Computed values

| crystal | case | method | mean molybdenum–carboxyl oxygen bond length [Å] | average Mo–OH bond length [Å] | Mo–water bond distance (avg.) [Å] | number of H-bonds donated by the solute to the outer waters | hydrogen-bond number N_HB (donor: outer waters, acceptor: solute) |
|---|---|---|---|---|---|---|---|
| [Mo(C2H3O2)(OH)3(H2O)2] species in an aqueous medium | octahedral, triplet, ligand bound by 1 carboxyl O; ligand, in any protonation state: acetate | B3LYP-D4/C-PCM with 12 explicit outer waters | 2.067 | 1.951 | 2.232 | 6 | 6 |